{"formula": "Sb4SSe3Te2", "sg": "Cm", "case": "nanosheet, 1 layer", "xc": "r2SCAN+D3(BJ)", "mean distance to the nearest neighbour [Å]": 2.839, "height between the outermost atoms [Å]": 7.002, "lattice constant a [Å]": 4.075, "lattice constant b [Å]": 7.060}
{"formula": "NaSbTe2", "sg": "P3m1", "case": "(11-20) surface, 13.0 Å film", "xc": "GGA-PBEsol", "remark": "doubtful: the cells may differ in a second way, such as a distortion that only some of them made, so their differences needn't come from the stated change", "mean distance to the nearest neighbour [Å]": 2.846, "shortest distance between two atoms [Å]": 2.721}
{"formula": "(010)-oriented LiBC5 surface", "sg": "Amm2", "case": "7.6 Å film", "xc": "GGA-PBE", "mean distance to the nearest neighbour [Å]": 1.499, "distance between the film's outermost nuclei [Å]": 6.448, "shortest distance between two atoms [Å]": 1.252}
{"formula": "(010)-oriented TiZrSi4 surface", "sg": "Amm2", "case": "3.6 Å film", "xc": "GGA-PBEsol", "mean distance to the nearest neighbour [Å]": 2.436, "distance between the film's outermost nuclei [Å]": 2.750, "shortest distance between two atoms [Å]": 2.358}
{"formula": "(100)-oriented D023 zirconium trialuminide surface", "sg": "I4/mmm", "case": "8.0 Å film", "xc": "r²SCAN", "mean distance to the nearest neighbour [Å]": 2.819, "distance between the film's outermost nuclei [Å]": 6.263, "shortest distance between two atoms [Å]": 2.776}
{"formula": "PdTe2", "sg": "Pa-3", "case": "(001) surface, 9.8 Å film", "xc": "GGA-PBEsol", "mean distance to the nearest neighbour [Å]": 2.683, "distance between the film's outermost nuclei [Å]": 8.341, "shortest distance between two atoms [Å]": 2.671}
{"formula": "Cd3S2Se", "sg": "P3m1", "case": "(11-20) surface, 8.5 Å film", "xc": "GGA-PBE", "mean distance to the nearest neighbour [Å]": 2.525, "distance between the film's outermost nuclei [Å]": 7.052, "shortest distance between two atoms [Å]": 2.484}
{"formula": "(11-20)-oriented Ga2AsSb surface", "sg": "P3m1", "case": "4.2 Å film", "xc": "GGA-PBE", "mean distance to the nearest neighbour [Å]": 2.493, "distance between the film's outermost nuclei [Å]": 2.902, "shortest distance between two atoms [Å]": 2.444}
{"formula": "nickel monoboride (NiB)", "sg": "Cmcm", "case": "(001) slab, 5.9 Å film", "xc": "GGA-PBEsol", "mean distance to the nearest neighbour [Å]": 1.922, "distance between the film's outermost nuclei [Å]": 4.362, "shortest distance between two atoms [Å]": 1.787}
{"formula": "(001)-oriented Ni3Co2 surface", "sg": "Immm", "case": "6.1 Å film", "xc": "GGA-PBEsol", "mean distance to the nearest neighbour [Å]": 2.354, "distance between the film's outermost nuclei [Å]": 4.688, "shortest distance between two atoms [Å]": 2.344}
{"formula": "CaMn2Ge2", "sg": "I4/mmm", "case": "(100) surface, 7.9 Å film", "xc": "GGA-PBEsol", "mean distance to the nearest neighbour [Å]": 2.509, "distance between the film's outermost nuclei [Å]": 6.114, "shortest distance between two atoms [Å]": 2.366}
{"formula": "Zr3Se2S4", "sg": "P-1", "case": "nanosheet, 2 layers", "xc": "r2SCAN+D3(BJ)", "mean distance to the nearest neighbour [Å]": 2.589, "height between the outermost atoms [Å]": 9.239, "mean spacing of the layers [Å]": 6.017}